Calculated properties

According to HSE06 ΔSCF on r²SCAN geometries, the Ag_Zn–H_i pair in zinc monoxide (charge 0, atom: Ag with 1 H at 1.96 Å, 3 O at 2.18 to 2.20 Å and 2 Zn at 2.82 Å, part of the defect) (remark: such values missed their lab check, which had only other elements) has a core-level Ag 3d binding-energy shift (relative to Ag on Zn's site at charge -1) of 1.54 eV.